Relaxed structures from a DFT study of interstitial O near the interface of amorphous ZrO2 on amorphous Al2O3

They can include metastable forms and reference structures, such as a clean host or a free molecule. Learned potentials proposed many of the starting structures, and made any amorphous part.

A periodic cell (Al52O159Zr40, charge +2), relaxed in r2SCAN:
251
Lattice="11 0 0 0 11 0 0 0 23.5601" pbc="T T T"
O 0.687 4.514 0.135
Zr 10.997 6.553 0.204
Zr 4.596 2.244 0.425
Zr 1.078 9.469 0.351
O 2.293 0.134 0.545
O 9.577 3.094 0.531
O 3.803 5.378 0.518
O 6.957 7.187 0.55
Zr 8.087 1.782 0.796
O 9.923 8.223 1.031
Zr 7.932 8.879 1.026
Zr 4.414 9.991 1.071
O 8.522 10.908 1.385
O 1.392 7.619 1.466
O 4.3 7.751 1.455
O 0.827 1.923 1.642
O 7.43 4.949 1.589
O 6.231 9.791 1.788
Zr 5.386 5.757 1.898
O 4.277 1.04 1.995
O 4.989 3.634 2.015
Zr 10.983 3.771 2.146
O 10.175 5.784 2.111
O 0.62 9.937 2.32
O 6.924 1.583 2.562
Zr 2.04 0.594 2.754
O 3.233 9.821 2.762
O 1.641 4.288 3.019
Zr 10.661 8.13 2.977
O 8.452 8.945 3.096
Zr 2.969 7.879 3.319
Zr 8.346 5.343 3.371
O 3.941 6.112 3.395
O 6.651 6.678 3.382
Zr 7.428 10.767 3.423
Zr 5.185 2.331 3.577
O 9.52 3.588 3.596
O 1.226 7.077 3.995
O 3.314 1.542 4.142
O 9.077 0.731 4.188
O 6.974 3.893 4.177
O 9.431 6.995 4.347
O 0.978 0.775 4.471
O 6.043 9.57 4.469
Zr 2.681 4.895 4.561
O 4.429 3.863 4.68
Zr 7.491 7.939 4.847
O 10.94 9.016 4.895
Zr 8.389 2.498 5.016
O 6.508 1.435 5.159
O 3.462 8.248 5.323
Zr 10.424 10.842 5.506
O 1.782 3.369 5.65
O 7.611 5.962 5.634
O 8.502 9.661 5.641
Zr 5.916 4.715 5.894
Zr 10.989 7.157 5.935
Zr 2.366 1.406 5.973
O 1.651 5.871 6.121
Zr 4.842 9.47 6.16
O 10.079 1.982 6.291
O 10.247 5.201 6.276
O 4.175 0.424 6.387
O 4.229 5.828 6.442
O 7.745 3.489 6.688
O 6.546 8.296 6.655
O 1.36 10.839 6.758
O 4.959 3.266 7.13
Zr 0.752 4.144 7.217
Zr 5.861 1.437 7.397
Zr 2.972 6.98 7.423
O 1.137 8.118 7.351
Zr 8.541 5.302 7.499
O 7.874 0.785 7.635
O 9.396 7.368 7.646
Zr 7.905 9.65 7.571
O 10 10.451 7.568
O 1.609 2.332 7.945
O 6.48 5.414 7.875
O 5.91 10.348 7.935
O 3.794 8.764 7.987
Zr 9.613 1.624 8.257
O 10.027 3.78 8.443
Zr 0.827 9.889 8.42
O 1.531 5.625 8.545
Zr 5.208 4.305 8.914
O 4.224 1.113 9.077
O 6.331 2.498 9.106
O 0.015 0.709 9.549
O 8.572 5.663 9.548
O 4.011 6.241 9.503
O 8.557 9.295 9.515
Zr 4.394 10.072 9.52
O 3.354 3.693 9.627
O 2.284 10.591 9.686
Zr 2.283 1.788 9.814
Zr 9.574 7.432 9.866
O 0.436 8.471 10.061
O 8.983 2.181 10.155
O 5.85 8.498 10.231
Zr 2.215 5.242 10.331
O 1.057 3.622 10.609
Zr 9.44 4.106 10.655
O 5.809 4.091 10.847
O 5.875 10.942 10.793
Zr 5.567 1.918 10.924
O 10.624 5.949 11.081
Zr 4.627 7.266 11.193
O 3.572 9.056 11.23
Zr 7.412 9.642 11.187
Zr 10.22 0.961 11.48
O 3.667 1.765 11.508
O 8.604 7.829 11.591
O 2.554 6.789 11.738
Zr 1.524 8.942 11.741
O 1.275 1.436 11.822
O 8.268 0.368 11.93
O 8.126 4.449 12.165
O 10.245 2.933 12.273
O 6.266 6.577 12.254
O 10.942 10.136 12.254
Al 0.958 3.268 12.363
Al 6.337 4.772 12.35
O 4.326 4.944 12.43
Al 10.65 6.283 12.826
Al 2.715 1.262 12.945
O 6.401 2.105 12.85
Al 7.652 7.33 13.094
O 7.114 9.077 13.129
O 0.927 5.004 13.164
O 0.734 7.643 13.218
O 2.09 10.409 13.428
Al 8.077 1.353 13.483
O 2.176 2.91 13.606
Al 2.228 6.675 13.641
O 3.636 5.239 13.65
O 9.074 6.241 13.693
O 4.18 0.634 13.822
O 9.852 0.817 13.793
O 3.451 8.042 14.021
O 6.584 4.526 14.102
Al 8.363 4.524 14.141
Al 0.283 10.681 14.066
Al 5.597 1.496 14.32
O 8.621 2.804 14.445
Al 3.574 9.991 14.439
O 7.001 0.442 14.657
O 4.477 5.694 14.76
Al 6.867 9.666 14.772
Al 1.575 4.124 14.881
O 6.757 7.281 14.866
O 0.865 1.168 15.093
Al 10.229 2.139 15.066
Al 4.88 7.566 15.08
O 5.164 9.401 15.171
O 1.96 5.892 15.283
O 10.836 3.877 15.403
Al 5.525 4.391 15.447
O 10.75 9.659 15.399
O 5.239 2.641 15.662
O 8.174 9.168 15.843
O 8.397 5.176 15.965
O 3.116 10.789 15.995
Al 8.16 7.296 16.071
Al 2.175 1.333 16.244
O 2.39 3.191 16.196
O 9.94 7.079 16.357
O 9.631 1.232 16.474
Al 10.22 5.202 16.591
Al 9.272 10.422 16.553
O 4.294 7.247 16.722
Al 0.009 8.459 16.685
Al 2.261 6.281 17.012
O 5.84 4.85 17.116
O 1.592 7.942 17.36
Al 4.181 10.369 17.378
Al 5.516 2.317 17.469
O 0.684 5.529 17.536
O 7.237 2.845 17.59
Al 7.646 4.684 17.553
O 7.311 7.091 17.638
O 7.978 0.017 17.776
O 5.332 0.641 17.771
Al 8.538 1.678 17.754
O 10.301 9.692 17.82
Al 5.56 7.554 17.917
O 2.481 1.519 17.952
Al 2.509 3.376 17.991
O 9.538 4.382 18.1
O 3.153 5.168 18.096
O 5.418 9.271 18.069
O 2.826 10.083 18.485
O 4.361 3.135 18.605
Al 4.851 4.946 18.672
Al 6.702 10.333 18.768
Al 2.016 8.641 18.937
O 1.099 3.548 19.103
Al 0.104 5.062 19.209
O 9.141 2.044 19.34
O 7.578 5.125 19.294
O 5.258 6.576 19.322
Al 7.947 6.999 19.43
Al 10.602 10.38 19.431
Al 2.555 0.533 19.528
O 9.676 6.881 19.648
O 7.513 8.895 19.572
O 0.741 0.666 19.744
Al 8.765 3.826 19.793
O 0.585 8.995 19.892
O 1.049 6.243 20.22
O 2.976 7.923 20.197
O 6.621 0.422 20.273
Al 0.846 2.353 20.391
O 2.618 2.039 20.505
O 5.248 4.435 20.459
Al 3.87 3.224 20.639
Al 10.917 7.553 20.644
O 9.354 10.746 20.582
Al 8.197 1.249 20.698
O 10.225 4.206 20.735
O 3.653 10.669 20.795
O 7.745 3.004 21.007
Al 2.622 6.321 21.045
Al 5.714 6.09 21.135
O 7.216 7.032 21.136
Al 7.171 8.779 21.299
O 2.889 4.549 21.378
Al 3.894 8.912 21.382
Al 5.211 0.296 21.459
O 4.976 2.228 21.619
O 5.582 9.392 21.67
Al 6.317 3.455 21.83
O 4.322 6.951 21.911
O 0.365 2.405 22.119
O 0.033 8.066 22.343
Al 9.444 10.612 22.34
O 8.405 1.018 22.48
O 6.394 5.075 22.528
Al 10.295 3.856 22.567
O 8.291 9.288 22.573
O 1.967 6.404 22.761
O 9.371 5.503 22.937
O 3.092 8.895 23.068
O 0.002 10.941 23.055
O 5.073 0.343 23.247
Al 2.457 4.553 23.157
O 2.715 2.775 23.446
Al 1.228 1.522 23.47
O 6.533 2.716 23.494
Al 7.706 5.692 23.519
Al 3.46 7.101 23.55

A periodic cell (Al52O159Zr40, charge +1, net moment 1 μB), relaxed in r2SCAN:
251
Lattice="11 0 0 0 11 0 0 0 23.5601" pbc="T T T"
Al 3.276 7.118 0.022
O 0.694 4.494 0.121
Zr 0.017 6.543 0.138
Zr 1.095 9.444 0.35
Zr 4.59 2.291 0.419
O 9.606 3.082 0.5
O 3.72 5.389 0.504
O 2.295 0.132 0.563
O 7.074 7.21 0.573
Zr 8.101 1.809 0.8
Zr 8.035 8.883 1.041
Zr 4.454 9.976 0.964
O 10.086 8.269 1.056
O 1.661 7.533 1.235
O 4.362 7.761 1.359
O 8.552 10.945 1.441
O 7.444 4.936 1.597
O 0.845 1.916 1.659
O 6.283 9.791 1.713
Zr 5.345 5.795 1.848
O 4.298 1.121 1.995
O 4.991 3.697 2.007
Zr 10.99 3.781 2.147
O 10.229 5.839 2.114
O 0.801 9.756 2.399
O 6.949 1.648 2.606
O 3.368 9.872 2.664
Zr 2.076 0.559 2.754
O 1.614 4.269 3.069
Zr 10.661 7.99 3.056
O 8.479 8.927 3.12
Zr 2.967 7.931 3.179
O 3.93 6.148 3.344
Zr 7.38 10.777 3.342
Zr 8.269 5.301 3.402
O 6.641 6.661 3.393
Zr 5.15 2.416 3.594
O 9.475 3.543 3.571
O 1.293 6.983 3.857
O 3.315 1.504 4.183
O 8.96 0.63 4.336
O 6.933 3.915 4.258
O 9.392 6.923 4.399
O 0.929 0.736 4.452
O 6.11 9.61 4.504
Zr 2.605 5.055 4.58
O 4.356 3.939 4.694
Zr 7.465 7.924 4.882
O 10.976 8.919 4.95
Zr 8.342 2.477 5.052
O 3.443 8.43 5.09
O 6.394 1.49 5.195
O 1.784 3.427 5.649
Zr 10.41 10.76 5.558
O 7.505 5.969 5.759
O 8.611 9.432 5.787
Zr 2.245 1.434 5.957
Zr 5.763 4.792 6.002
Zr 10.824 7.151 6.12
Zr 4.783 9.407 6.144
O 1.531 5.948 6.186
O 10.059 1.979 6.302
O 10.13 5.149 6.301
O 4.069 0.453 6.394
O 4.112 5.961 6.449
O 6.463 8.279 6.666
O 7.684 3.402 6.761
O 1.274 10.846 6.779
O 4.85 3.29 7.202
Zr 0.681 4.13 7.196
Zr 5.824 1.465 7.335
O 1.075 8.101 7.494
O 7.828 0.788 7.605
Zr 8.444 5.204 7.582
Zr 7.806 9.675 7.615
O 9.946 10.481 7.649
Zr 2.832 6.899 7.719
O 9.395 7.252 7.73
O 5.83 10.383 7.839
O 1.495 2.318 7.93
O 6.39 5.285 8.013
O 3.775 8.736 7.988
Zr 9.572 1.618 8.275
O 9.987 3.733 8.475
Zr 0.758 9.882 8.49
O 3.974 1.025 8.604
O 1.528 5.415 8.558
Zr 5.093 4.166 9.076
O 6.194 2.383 9.191
O 4.092 6.019 9.458
O 8.414 9.241 9.512
Zr 4.347 10.057 9.519
O 0.017 0.786 9.626
O 8.569 5.556 9.628
Zr 2.184 1.808 9.782
O 3.202 3.606 9.831
O 2.234 10.503 9.775
Zr 9.496 7.409 9.921
O 0.068 8.723 10.092
O 8.88 2.161 10.17
O 5.801 8.472 10.171
O 2.29 7.395 10.268
O 6.014 10.928 10.411
Zr 2.102 5.318 10.502
O 0.828 3.661 10.666
Zr 9.589 4.039 10.66
O 3.921 1.304 11.148
Zr 5.915 1.79 11.114
O 5.634 3.929 11.103
O 10.685 6.027 11.098
Zr 4.484 7.25 11.084
Zr 7.292 9.552 11.201
O 3.678 9.136 11.39
Zr 10.123 0.845 11.543
O 8.478 7.809 11.614
Zr 1.564 8.905 11.598
O 1.502 1.484 11.859
O 8.114 0.394 11.97
O 8.247 4.408 12.191
O 3.256 5.891 12.186
O 6.177 6.5 12.211
O 10.241 2.69 12.319
Al 6.51 4.756 12.34
O 10.998 10.16 12.314
Al 0.943 3.141 12.403
Al 3.029 0.822 12.654
Al 10.774 6.269 12.878
O 6.458 2.138 13.039
O 1.144 7.441 12.998
Al 7.563 7.298 13.13
O 0.687 4.775 13.232
O 6.983 9.059 13.174
O 2.191 10.331 13.398
O 4.577 0.197 13.48
Al 8.069 1.329 13.638
O 2.356 3.292 13.592
O 9.122 6.285 13.695
Al 2.805 6.537 13.801
O 9.781 0.707 13.889
O 3.164 2.127 13.938
O 6.617 4.578 14.108
O 3.677 8.094 14.061
Al 0.372 10.712 14.079
Al 8.409 4.546 14.21
Al 5.516 1.42 14.375
Al 3.72 9.887 14.39
O 8.659 2.814 14.505
O 4.368 5.748 14.672
O 6.986 0.431 14.792
Al 6.858 9.653 14.85
Al 1.438 4.276 14.946
O 6.796 7.267 14.899
O 0.888 1.297 14.973
Al 10.241 2.134 15.107
Al 4.952 7.413 15.189
Al 5.366 4.482 15.341
O 1.92 5.974 15.264
O 10.878 9.662 15.402
O 10.778 3.89 15.512
O 5.215 9.373 15.499
O 5.214 2.66 15.652
O 8.247 9.163 15.822
O 3.331 10.98 15.788
Al 2.379 1.521 15.953
O 8.421 5.224 16.002
Al 8.198 7.305 16.103
O 2.382 3.368 16.151
O 9.974 7.093 16.391
O 9.693 1.223 16.523
Al 9.316 10.424 16.558
Al 10.228 5.238 16.655
Al 0.064 8.459 16.684
O 4.252 7.252 16.832
Al 2.338 6.298 17.023
O 5.831 4.853 17.061
Al 4.359 10.322 17.161
O 1.624 7.936 17.35
Al 5.547 2.332 17.422
Al 7.614 4.674 17.524
O 0.749 5.515 17.524
O 7.274 2.85 17.562
O 5.414 0.644 17.715
O 2.566 1.579 17.749
O 7.303 7.153 17.656
O 8.032 0.002 17.804
Al 8.56 1.673 17.768
O 10.328 9.669 17.814
Al 2.521 3.399 17.945
Al 5.553 7.591 17.985
O 9.592 4.417 18.148
O 3.185 5.166 18.141
O 5.451 9.291 18.181
O 2.92 10.1 18.264
O 4.43 3.144 18.608
Al 4.905 4.954 18.655
Al 6.74 10.351 18.805
Al 2.114 8.701 18.865
O 1.134 3.513 19.098
Al 0.167 5.023 19.196
Al 2.665 0.549 19.299
O 7.587 5.141 19.259
O 9.136 2.087 19.351
O 5.288 6.571 19.357
Al 7.947 7.03 19.446
Al 10.667 10.385 19.398
O 0.839 0.657 19.608
O 7.54 8.922 19.644
O 9.666 6.971 19.668
Al 8.796 3.876 19.795
O 0.686 9.026 19.861
O 1.083 6.261 20.139
O 3.043 7.926 20.114
O 6.665 0.454 20.292
O 2.721 1.995 20.386
Al 0.958 2.284 20.353
O 5.321 4.44 20.471
Al 3.943 3.212 20.557
Al 10.978 7.583 20.587
O 9.445 10.804 20.573
Al 8.234 1.29 20.717
O 10.252 4.271 20.739
O 3.729 10.639 20.661
Al 2.666 6.309 20.953
O 7.819 3.064 21.074
Al 5.696 6.102 21.175
O 7.214 7.021 21.17
O 2.931 4.518 21.3
Al 3.925 8.899 21.338
Al 5.216 0.319 21.425
Al 7.185 8.769 21.355
O 5.016 2.244 21.597
Al 6.339 3.482 21.835
O 5.599 9.398 21.753
O 4.281 6.956 21.911
O 0.406 2.38 22.063
O 0.045 8.081 22.307
Al 9.49 10.626 22.315
O 8.423 1.008 22.495
Al 10.319 3.841 22.529
O 6.356 5.093 22.599
O 1.915 6.34 22.618
O 8.353 9.296 22.588
O 9.382 5.496 22.943
O 3.061 8.926 22.996
Al 2.449 4.54 23.071
O 0.015 10.954 23.093
O 5.04 0.398 23.213
O 2.707 2.765 23.403
Al 1.23 1.515 23.476
O 6.546 2.721 23.502
Al 7.726 5.685 23.534

A periodic cell (Al52O159Zr40, charge +2), relaxed in r2SCAN:
251
Lattice="11 0 0 0 11 0 0 0 23.5601" pbc="T T T"
O 0.702 4.512 0.11
Zr 0.01 6.541 0.181
Zr 1.115 9.473 0.298
Zr 4.604 2.23 0.413
O 2.317 0.142 0.517
O 9.597 3.086 0.512
O 3.826 5.37 0.506
O 6.946 7.185 0.533
Zr 8.101 1.787 0.788
O 9.874 8.164 1.006
Zr 7.923 8.868 1.032
Zr 4.41 9.995 1.046
O 1.37 7.643 1.445
O 4.303 7.744 1.444
O 8.509 10.907 1.39
O 0.835 1.913 1.633
O 7.444 4.938 1.569
O 6.219 9.78 1.788
Zr 5.396 5.739 1.887
O 4.309 1.022 1.988
O 4.997 3.623 2.021
Zr 10.99 3.772 2.137
O 10.187 5.745 2.086
O 0.584 9.957 2.256
O 6.951 1.607 2.568
Zr 2.019 0.584 2.748
O 3.197 9.81 2.708
Zr 10.639 8.175 2.917
O 1.654 4.276 3.004
O 8.464 8.955 3.104
Zr 8.346 5.322 3.348
Zr 2.965 7.859 3.261
O 3.944 6.085 3.369
O 6.677 6.655 3.374
Zr 7.402 10.768 3.387
Zr 5.191 2.318 3.574
O 9.536 3.564 3.61
O 1.187 7.057 3.93
O 3.284 1.572 4.102
O 6.992 3.903 4.205
O 9.033 0.659 4.265
O 9.431 6.965 4.319
O 0.99 0.715 4.505
Zr 2.723 4.844 4.547
O 6.088 9.569 4.478
O 4.457 3.829 4.707
O 10.972 9.036 4.825
Zr 7.487 7.919 4.87
Zr 8.377 2.487 5.039
O 6.507 1.439 5.158
O 3.434 8.276 5.204
Zr 10.403 10.8 5.539
O 1.781 3.329 5.629
O 7.568 5.971 5.725
Zr 0.082 7.118 5.748
O 8.569 9.492 5.769
Zr 2.396 1.385 5.965
Zr 5.897 4.698 5.955
O 1.662 5.826 6.049
Zr 4.812 9.412 6.137
O 4.232 0.387 6.26
O 10.075 1.972 6.301
O 10.198 5.361 6.43
O 4.209 5.835 6.413
O 6.468 8.251 6.644
O 7.73 3.477 6.717
O 1.451 10.783 6.795
O 4.933 3.178 7.149
Zr 0.695 4.093 7.178
Zr 5.86 1.331 7.367
O 0.999 8.018 7.351
Zr 2.911 6.883 7.49
O 7.879 0.705 7.642
Zr 8.455 5.292 7.593
O 10.056 10.395 7.594
Zr 7.908 9.47 7.676
O 1.527 2.291 7.918
O 8.931 7.465 7.941
O 3.664 8.763 7.943
O 6.387 5.304 7.988
O 5.874 10.284 7.95
Zr 9.612 1.551 8.267
O 9.995 3.737 8.446
Zr 0.894 9.824 8.38
O 1.545 5.45 8.458
O 3.962 0.924 8.868
Zr 5.097 4.129 8.966
O 6.182 2.335 9.182
O 3.901 6.243 9.359
Zr 4.351 9.996 9.508
O 0.072 0.67 9.553
O 3.216 3.645 9.611
O 8.538 5.539 9.666
O 8.659 9.453 9.684
Zr 2.269 1.732 9.762
O 2.222 10.382 9.925
Zr 9.38 7.37 9.989
O 8.998 2.128 10.148
O 1.623 7.669 10.104
O 0.331 8.377 10.109
O 5.987 8.429 10.093
Zr 2.102 5.291 10.368
O 0.892 3.693 10.629
Zr 9.616 4.034 10.649
O 5.794 10.884 10.768
O 5.756 4.024 10.956
Zr 4.787 7.154 11.013
Zr 5.701 1.857 11.105
O 10.65 6.011 11.116
Zr 7.374 9.678 11.245
O 3.744 8.872 11.307
O 3.761 1.712 11.44
Zr 10.218 0.891 11.479
O 8.475 7.863 11.673
O 1.339 1.455 11.779
O 3.781 5.202 11.77
Zr 1.661 9.07 11.774
O 8.205 0.428 11.972
O 2.973 6.373 12.14
O 8.299 4.421 12.202
O 6.292 6.502 12.228
O 10.25 2.774 12.288
Al 6.575 4.734 12.302
O 10.983 10.124 12.297
Al 0.959 3.208 12.383
Al 2.806 1.3 12.909
Al 10.788 6.285 12.892
O 6.482 2.207 12.953
O 1.082 7.546 13.107
O 0.796 4.841 13.215
Al 7.59 7.354 13.19
O 6.987 9.116 13.197
O 2.165 10.508 13.398
Al 8.126 1.403 13.546
O 2.267 2.926 13.584
O 9.137 6.319 13.714
O 4.288 0.68 13.807
O 9.84 0.785 13.846
Al 2.672 6.728 13.957
O 6.619 4.65 14.075
Al 0.325 10.733 14.1
Al 8.415 4.585 14.192
O 3.51 8.287 14.193
Al 5.633 1.606 14.417
O 8.661 2.855 14.491
Al 3.628 10.091 14.48
O 4.341 5.939 14.572
O 7.033 0.527 14.722
Al 6.87 9.761 14.85
Al 1.542 4.12 14.87
O 6.776 7.315 14.92
O 0.865 1.233 15.09
Al 10.236 2.162 15.111
Al 4.919 7.597 15.183
Al 5.359 4.683 15.295
O 1.922 5.873 15.329
O 5.204 9.532 15.432
O 10.828 9.668 15.403
O 10.834 3.882 15.484
O 5.178 2.877 15.558
O 8.229 9.203 15.825
O 8.418 5.242 15.981
O 3.071 10.853 15.971
Al 8.2 7.333 16.104
O 2.378 3.233 16.204
Al 2.182 1.38 16.251
O 9.973 7.109 16.39
O 9.633 1.244 16.5
Al 10.222 5.214 16.636
Al 9.31 10.447 16.559
Al 0.046 8.482 16.698
O 4.334 7.374 16.834
O 5.81 4.924 17.052
Al 2.206 6.272 17.069
Al 4.327 10.353 17.218
Al 5.469 2.458 17.329
O 5.279 0.781 17.44
O 1.615 7.953 17.361
O 7.217 2.881 17.527
Al 7.607 4.688 17.508
O 0.666 5.544 17.599
Al 8.485 1.687 17.737
O 7.349 7.168 17.675
O 7.997 0.004 17.788
O 10.329 9.713 17.823
O 2.431 1.567 17.959
Al 2.492 3.41 18.002
Al 5.609 7.645 17.996
O 9.529 4.375 18.106
O 3.147 5.214 18.129
O 5.521 9.373 18.197
O 2.953 10.1 18.411
O 4.355 3.186 18.58
Al 4.865 5.002 18.639
Al 2.108 8.69 18.899
Al 6.882 10.252 18.883
O 1.107 3.574 19.152
O 9.107 2.052 19.315
Al 0.083 5.08 19.267
O 7.57 5.13 19.259
O 5.299 6.605 19.354
Al 8.005 6.962 19.448
Al 10.652 10.389 19.432
Al 2.629 0.531 19.467
O 9.737 6.836 19.659
O 7.66 8.851 19.664
O 0.807 0.645 19.754
Al 8.76 3.829 19.765
O 0.648 8.999 19.857
O 3.012 7.922 20.177
O 6.659 0.428 20.261
O 1.078 6.232 20.259
Al 0.926 2.325 20.387
O 5.292 4.436 20.436
O 2.686 2.025 20.484
Al 3.92 3.23 20.591
Al 10.979 7.569 20.629
O 9.397 10.773 20.578
Al 8.224 1.272 20.701
O 10.191 4.232 20.741
O 3.692 10.656 20.775
O 7.775 3.021 21.027
Al 2.662 6.317 21.031
Al 5.737 6.071 21.132
O 7.268 6.974 21.169
Al 5.239 0.294 21.437
O 2.94 4.546 21.37
Al 7.213 8.712 21.362
Al 3.937 8.909 21.354
O 5.008 2.224 21.6
O 5.63 9.376 21.653
Al 6.332 3.451 21.829
O 4.354 6.952 21.9
O 0.392 2.41 22.095
O 0.071 8.093 22.334
Al 9.463 10.616 22.332
O 8.412 1.01 22.479
Al 10.302 3.856 22.543
O 6.378 5.06 22.547
O 8.325 9.286 22.595
O 1.999 6.406 22.756
O 9.379 5.509 22.935
O 3.126 8.895 23.046
O 0.017 10.954 23.048
Al 2.478 4.55 23.137
O 5.089 0.335 23.225
O 2.728 2.775 23.443
Al 1.241 1.529 23.457
O 6.54 2.706 23.497
Al 7.711 5.697 23.498
Al 3.498 7.092 23.525
